Simulation summary

1. amorphous In-Ga-Zn oxide (In:Ga:Zn = 2:3:1), defect-free: r2SCAN (remark: such values missed their lab check; a learned potential made the glass) site- and sample-averaged magnitude of the quadrupolar coupling C_Q for ¹⁷O (8 quenched samples) 4.15 MHz, average magnitude of the ¹⁷O quadrupole coupling constant C_Q, lowest of 8 melt-quenched structures 3.93 MHz, site-averaged absolute NQCC (C_Q) of O-17, maximum among 8 quenched structures 4.36 MHz, 1σ dispersion of the mean absolute C_Q(¹⁷O) over 8 quenched samples 0.15 MHz, mean size of the quadrupole coupling C_Q of ⁶⁷Zn, mean over 8 quenched samples 21.5 MHz, minimum mean magnitude of the ⁶⁷Zn nuclear quadrupole coupling constant C_Q over 8 quenched samples 19.2 MHz
2. amorphous gallium-zinc oxide (5:1 Ga:Zn), 102 O atoms, pristine structure from quench run 4: r2SCAN (remark: such values missed their lab check; a learned potential made the glass) mean absolute C_Q(¹⁷O) (all sites) 4.76 MHz, mean abs(C_Q) of ¹⁷O (86 sites, O–metal CN = 3) 5.09 MHz, mean abs(C_Q) of ¹⁷O (15 sites, O–metal CN = 4) 2.93 MHz